First-principles data

| Crystal | Case | Functional | Remark | Result |
|---|---|---|---|---|
| a-InGaZnO4 | O atom (bonded to 1 In and 3 Ga; to 1 In and 2 Ga without the defect; 3.19 Å from the defect) at interstitial H (charge +1; as a hydroxyl; nearest metals Zn at 2.2 Å, Zn at 2.4 Å, In at 2.5 Å, Ga at 2.7 Å and Ga at 2.8 Å) | DFT (r2SCAN) | such values missed their lab check; a learned potential made the glass; the sign means little, as η is near 1 | ¹⁷O quadrupole coupling constant (C_Q) 2.77 MHz; EFG asymmetry parameter η 0.95 |
| amorphous ternary oxide containing indium and zinc in a mole ratio of 5 to 1 | O atom (bonded to 3 In and 1 Zn; 2.99 Å from the defect) at an O vacancy holding two H (charge +2; as one H on metal and a hydroxyl; the missing O was bonded to 4 In and 1 Zn; nearest metals Zn at 2.0 Å, In at 2.3 Å, In at 2.6 Å, In at 2.7 Å and In at 2.8 Å) | LAK on r2SCAN geometries | such values missed their lab check; a learned potential made the glass; the sign means little, as η is near 1 | ¹⁷O quadrupole coupling constant (C_Q) 1.80 MHz |
| a-Ga2O3 | O atom (bonded to 3 Ga at 1.86 to 1.96 Å), defect-free, melt-quenched sample 4 | r2SCAN with semicore states | such values missed their lab check; a learned potential made the glass | ¹⁷O quadrupole coupling constant (C_Q) 5.71 MHz |